Simulation summary

[EV93] In2Al5P3As4 in R3m, at 4 GPa: directionally averaged hole effective mass (harmonic mean) = 0.323 m0
[SG4] MgTa2S4 in Imm2, at 4 GPa: mean atomic volume = 17.2 Å³/atom
[HSE06+BSE] sodium hydrogen selenide in P4/nmm, no. 129: median optical transition energy = 5.575 eV
[r2SCAN+D3(BJ)] carbon diselenide in P4_2/mnm, no. 136 (remark: doubtful): length of lattice vector a = 5.778 Å, c-axis lattice parameter = 5.561 Å
[r²SCAN] TaPt2S4Te2 in C2/m, no. 12, +1.5% equibiaxial strain in (001): density of electronic states g(E) within roughly 0.2 eV on either side of the Fermi level = 0.543 states/eV per atom, strain-induced change in total energy = 4.171 meV per atom, average in-plane stress (tensile positive) = 1.967 GPa
[PET-OMat-S (machine-learned potential)] CsRbIrCl4Br2 in I-4m2: VRH shear modulus G = 4.69 GPa, Young's modulus (Voigt–Reuss–Hill average) = 12.10 GPa, C11 = 17.71 GPa, C12 = 5.90 GPa, C13 = 7.18 GPa, C33 = 11.65 GPa
[PET-OMAD-S (machine-learned potential)] Ti3ZrIn2C2 in P-3m1, no. 164 (remark: without LO-TO splitting): highest phonon wavenumber at q = 0 (without LO–TO splitting) = 629 cm^-1
[PBEsol] TlAlPo2 in I4/mcm, no. 140, +3% equibiaxial strain in (001): computed electronic band gap = 0.00 eV